r2SCAN predicts that Ni₄PtAl₃ in P4/mmm, No. 123 has a density of 8.842 g/cm^3, an average distance from each atom to its closest neighbor of 2.477 angstrom, an a of 3.834 angstrom, a lattice parameter c of 6.525 angstrom and a mean bond length between the Pt site and its 12 nearest neighbours of 2.640 angstrom.
PBEsol gives LuZn₂SbO₆ in R3, No. 146 a density of 7.447 g/cm^3, an average distance from each atom to its closest neighbor of 2.008 angstrom, an a of 5.312 angstrom, a lattice parameter c of 14.33 angstrom and a mean bond length between the Lu site and its 6 nearest neighbours of 2.209 angstrom.
PBEsol predicts that BiInO₃ in P2/m, No. 10 has a density of 6.600 g/cm^3, an average distance from each atom to its closest neighbor of 2.049 angstrom, an a of 6.284 angstrom, a lattice parameter b of 3.507 angstrom, a lattice parameter c of 8.616 angstrom and a lattice angle β of the conventional cell of 99.83 degrees.
rVV10 gives C₆H₄ClAs₃ in P1̄, No. 2 a density of 2.682 g/cm^3, an average distance from each atom to its closest neighbor of 1.364 angstrom, an a of 7.155 angstrom, a lattice parameter b of 7.969 angstrom, a lattice parameter c of 8.577 angstrom and a mean radius of the first coordination shell around the arsenic site of 1.966 angstrom.
HSE06 gives Sc₂InGaN₄ in Pm, No. 6 a density of 4.930 g/cm^3 and an average distance from each atom to its closest neighbor of 2.035 angstrom.
HSE06+D3 gives Ge8H19AlCl2N2 in P21 a density of 2.339 g/cm^3, an average distance from each atom to its closest neighbor of 1.605 angstrom, an a of 8.947 angstrom, a lattice parameter b of 10.74 angstrom, a lattice parameter c of 11.42 angstrom and a lattice angle β of the conventional cell of 110.0 degrees.
PBEsol gives Cr₃Co₄Si in I4/mmm, No. 139 a density of 7.961 g/cm^3, an average distance from each atom to its closest neighbor of 2.419 angstrom, an a of 3.967 angstrom, a lattice parameter c of 11.13 angstrom and a mean bond length between the Cr site and its 8 nearest neighbours of 2.424 angstrom.
rev-vdW-DF2 gives Zn2In2S2Se3 in P-3m1 a density of 5.149 g/cm^3, an average distance from each atom to its closest neighbor of 2.528 angstrom, an a of 3.921 angstrom, a lattice parameter c of 16.02 angstrom and a mean bond length between the In site and its 4 nearest neighbours of 2.577 angstrom.
PBEsol predicts that α-cristobalite SiO2 in P41212 has a density of 2.224 g/cm^3, an average distance from each atom to its closest neighbor of 1.620 angstrom, an a of 5.049 angstrom, a lattice parameter c of 7.041 angstrom and a shortest interatomic distance involving Si of 1.620 angstrom. In experiments on it, the density is 2.26 g/cm³ (cristobalite, X-ray density, phase in fly ash sintered at 1200 C, X-ray diffraction) and a = 4.969, c = 6.926 Å (α-cristobalite, 303 K).
PBEsol gives CaMg₂Ag₄ in I4/mmm, No. 139 a density of 6.252 g/cm^3, an average distance from each atom to its closest neighbor of 2.805 angstrom, an a of 7.049 angstrom, a lattice parameter c of 5.561 angstrom and a mean bond length between the Ca site and its 20 nearest neighbours of 3.481 angstrom.
r2SCAN gives Mg₂Rh₂Ga₃ in C2/m, No. 12 a density of 6.633 g/cm^3, an average distance from each atom to its closest neighbor of 2.553 angstrom, an a of 9.489 angstrom, a lattice parameter b of 3.791 angstrom, a lattice parameter c of 6.916 angstrom and a lattice angle β of the conventional cell of 111.1 degrees.
PBEsol predicts that Rh₅Au in P4/mmm, No. 123 has a density of 13.99 g/cm^3, an average distance from each atom to its closest neighbor of 2.654 angstrom, an a of 2.704 angstrom, a lattice parameter c of 11.56 angstrom and a mean bond length between the Au site and its 12 nearest neighbours of 2.787 angstrom.
PBEsol gives Ti2Cu3Ni in Cmmm a density of 7.520 g/cm^3, an average distance from each atom to its closest neighbor of 2.500 angstrom, an a of 3.825 angstrom, a lattice parameter b of 9.971 angstrom, a lattice parameter c of 3.996 angstrom and a mean bond length between the Ni site and its 8 nearest neighbours of 2.533 angstrom.
r2SCAN predicts that Sc₃Mn₂PtGe₃ in Amm2, No. 38 (spins alternating (010) planes) has a density of 7.026 g/cm^3 and an average distance from each atom to its closest neighbor of 2.654 angstrom.
r2SCAN predicts that Ni3Se4 in Fd-3m (+0.5% biaxial strain in the (001) plane) has a density of 6.652 g/cm^3, an average distance from each atom to its closest neighbor of 2.326 angstrom, a shortest Se–X distance (X in the first shell) of 2.297 angstrom, a maximum first-shell bond length around selenium of 2.408 angstrom and a perpendicular strain ε_⊥ along the (001) normal of -0.501 %. Measurements on unstrained Ni3Se4 (trüstedtite, Fd-3m) find a density of 6.65 g/cm³.
PBEsol predicts that CuAlO2 in C2 has a density of 4.665 g/cm^3, an average distance from each atom to its closest neighbor of 1.836 angstrom, an a of 6.386 angstrom, a lattice parameter b of 8.545 angstrom, a lattice parameter c of 4.364 angstrom and a lattice angle β of the conventional cell of 132.9 degrees. Experimentally, CuAlO2 (rhombohedral, R-3m) has a density of 5.104 g/cm³ (X-ray).